Computed values

1. monoclinic ZrNi2In5 (space group C2/m), Co-for-Ni substitution, substitution level 1/8: HSE06 hybrid DFT electronic density of states near the Fermi level (within about 0.4 eV) 0.299 states/eV per atom
2. tetragonal SrRh2SiGe (space group I4mm): r2SCAN meta-GGA electronic density of states near the Fermi level (within about 0.4 eV) 0.320 states/eV per atom
3. cubic CrAl7 (space group Fm-3m), neutral vacancy on the Al sublattice (next to 10 Al and 2 Cr), 32 atoms per supercell: r2SCAN meta-GGA electronic density of states near the Fermi level (within about 0.4 eV) 0.391 states/eV per atom, spin polarisation near the Fermi level 13.08 %, maximum spin magnetic moment on a single atom 3.377 μ_B
4. tetragonal LaSnBi2 (space group P4/mmm), neutral Sn self-interstitial, 32 atoms per supercell: DFT (PBEsol) electronic density of states near the Fermi level (within about 0.4 eV) 0.526 states/eV per atom
5. Ni2TeSe3, neutral vacancy on the Ni sublattice (next to 4 Se and 2 Te) in a sheet, 36 atoms per supercell: HSE03 electronic density of states near the Fermi level (within about 0.4 eV) 0.313 states/eV per atom
6. CaAg6Al6 (space group C2/m), Cd substituting for Ag (site 3 of 3), 1 in 12: r2SCAN meta-GGA electronic density of states near the Fermi level (within about 0.4 eV) 0.270 states/eV per atom
7. Y5Bi4S (space group I4/m), neutral Bi vacancy, 30-atom cell: r²SCAN+SOC electronic density of states near the Fermi level (within about 0.4 eV) 0.336 states/eV per atom
8. hexagonal Nb3S4 (space group P63/m), Li-for-Nb substitution, substitution level 1/12: DFT (PBEsol) electronic density of states near the Fermi level (within about 0.4 eV) 0.405 states/eV per atom
9. hexagonal perovskite Ba3LaRu2O9, Cl-for-O substitution (6-fold site), substitution level 1/18: DFT (PBEsol) electronic density of states near the Fermi level (within about 0.4 eV) 0.392 states/eV per atom, spin polarisation near the Fermi level -43.94 %, net spin magnetization integrated over the cell 4.953 μ_B, maximum spin magnetic moment on a single atom 0.731 μ_B
10. orthorhombic Cu3AsS2Se2 (space group Fmm2), P-for-As substitution, substitution level 1/4: HSE06 hybrid DFT electronic density of states near the Fermi level (within about 0.4 eV) 0.041 states/eV per atom
11. tetragonal Hf5CN4 (space group I4/mmm): HISS (remark: doubtful) electronic density of states near the Fermi level (within about 0.4 eV) 0.207 states/eV per atom
12. ZrGaAl2 (space group I4/mmm): r²SCAN+SOC electronic density of states near the Fermi level (within about 0.4 eV) 0.304 states/eV per atom
13. hexagonal CaYPt4Sn2 (space group P-6m2): DFT (PBEsol) electronic density of states near the Fermi level (within about 0.4 eV) 0.487 states/eV per atom
14. trigonal Ba3Cu4P4 (space group P-3m1), neutral vacancy on the P sublattice (4-fold site), 33 atoms per supercell: DFT (PBEsol) electronic density of states near the Fermi level (within about 0.4 eV) 0.330 states/eV per atom
15. Nb5S2 (space group P-1): AM05 electronic density of states near the Fermi level (within about 0.4 eV) 0.722 states/eV per atom
16. monoclinic TaW3S7Se (space group Cm), Br-for-S substitution (site 2 of 7), substitution level 1/14: optB88-vdW (remark: doubtful: the average over energy may be far from the value at the Fermi level itself, and can even change the other way) electronic density of states near the Fermi level (within about 0.4 eV) 0.233 states/eV per atom